Calculated properties

Within r²SCAN, intermetallic Ca2AgAu in Amm2 is found to have a bulk modulus of 46 GPa.
Within HSE, lithium magnesium palladium antimonide (LiMgPdSb) in F-43m is found to have a calculated band gap with spin-orbit coupling of 0.00 eV.
lanthanum scandium antimonide (LaScSb) in P4/nmm was studied in r2SCAN+rVV10, where its plasma frequency equals 2.11 eV, its rms Fermi velocity equals 3.10 ×10⁵ m/s, its resistivity times mean free path equals 37.5 ×10⁻¹⁶ Ω m², its lowest plasma frequency equals 1.82 eV, its highest plasma frequency equals 2.24 eV and its resistivity times mean free path along best axis equals 33.3 ×10⁻¹⁶ Ω m².
MnC2O4·3H2O in Pcca was studied in r2SCAN+U+rVV10, where its hole mass (along c) equals 29 m_e.
Within r²SCAN, intermetallic BaAuSn2 in Cmcm is found to have a nearest neighbours (Au–Sn) of 2.74 Å and a nearest neighbours (Ba–Sn) of 3.69 Å.
Within r²SCAN, intermetallic In6SnBi in P4/mmm is found to have a width of hyperbolic range of 0.00 eV and a mean interband ε2 from 800 to 2500 nm of 70.
ordered Cs0.5K0.5LiSe in P4mm was studied in r2SCAN+rVV10, where its nearest neighbours (Li–Se) equals 2.62 Å, its nearest neighbours (K–Li) equals 3.30 Å and its nearest neighbours (Cs–Se) equals 3.54 Å.
Cu2Au5Zn2 in C2/m was studied in r²SCAN, where its unscreened plasma energy of free electrons equals 6.97 eV, its least unscreened plasma energy over polarisations equals 6.31 eV, its plasmonic quality −ε1/ε2 at 633 nm equals 2.0, its sunlight absorbed by an opaque piece equals 21 %, its daylight through a 10 nm film equals 37 % and its width of hyperbolic range equals 0.00 eV.
potassium thallium ruthenium bromide (KTlRuBr6) in P-31c was studied in r2SCAN+rVV10, where its energy above hull equals 71 meV/atom, its cohesive energy equals 2.93 eV/atom, its density equals 4.75 g/cm³ and its formation energy with spin-orbit coupling equals -0.818 eV/atom.
intermetallic TiVPd in P4/nmm was studied in r²SCAN, where its quadrupole coupling size (V) equals 3.18 MHz, its highest NQR line (V) equals 0.682 MHz, its field gradient Vzz (Pd) equals -10.5 ×10²¹ V/m², its field gradient's asymmetry (Pd) equals 0.00, its quadrupole coupling size (Pd) equals 168 MHz and its highest NQR line (Pd) equals 50.4 MHz.
intermetallic La2RuAl3 in P6_3/mmc was studied in r²SCAN, where its mean interband ε2 from 800 to 2500 nm equals 35.
Within r²SCAN, YPd2Au3 in Imm2 is found to have a colour CIELAB (L*) of 81, a colour CIELAB (a*) of 2, a colour CIELAB (b*) of 2 and a colour CIELAB (C*) of 2.
potassium neodymium copper sulfide (KNd2CuS4) in Cmcm was studied in r²SCAN, where its mean Bader basin volume (K) equals 21.0 Å³, its mean Bader basin volume (Nd) equals 19.0 Å³, its mean Bader basin volume (Cu) equals 14.1 Å³ and its mean Bader basin volume (S) equals 31.1 Å³.
cesium barium technetium oxide (Cs3BaTc2O8) in P-3m1 was studied in r²SCAN, where its site moments (Tc) equals 0.62 μB.
mercury phosphide (HgP) in R-3m was studied in r2SCAN+rVV10 shifted to the HSE06 gap, where its refractive index at 589 nm (across c) equals 3.66 and its refractive index at 589 nm (along c) equals 4.00.
intermetallic Mg5In12Sn2 in C2/m was studied in r²SCAN, where its states at the Fermi level equals 0.40 per eV per atom.